DFT results

1. TiFe<sub>4</sub>Si<sub>3</sub> (P4/mmm, no. 123): r2SCAN shifted to the HSE06 gap index of refraction at 589 nm for light polarized perpendicular to the c-axis 4.49, n (E ∥ c, λ = 589 nm) 5.94
2. La<sub>4</sub>Ge<sub>2</sub>Te (I-42d, no. 122): r²SCAN Ge quadrupolar coupling constant C<sub>Q</sub> (absolute value) 24.2 MHz, highest Ge NQR frequency 3.91 MHz, electric field gradient V<sub>zz</sub> at Te 8.46 ×10²¹ V/m², Te quadrupolar asymmetry parameter η<sub>Q</sub> 0.00
3. Cs<sub>3</sub>AuPb<sub>4</sub> (Pmmn, no. 59): r²SCAN average Cs Bader charge 0.72 e, average Au Bader charge -0.75 e, average Pb Bader charge -0.35 e
4. C<sub>13</sub>H<sub>12</sub>Cl<sub>2</sub>N<sub>4</sub>OPb (P-1, no. 2): r2SCAN+rVV10 second-order elastic constant C<sub>44</sub> 23.1 GPa, second-order elastic constant C<sub>55</sub> 9.8 GPa, second-order elastic constant C<sub>66</sub> 7.4 GPa, second-order elastic constant C<sub>14</sub> -5.6 GPa, second-order elastic constant C<sub>15</sub> 4.5 GPa, second-order elastic constant C<sub>16</sub> -5.0 GPa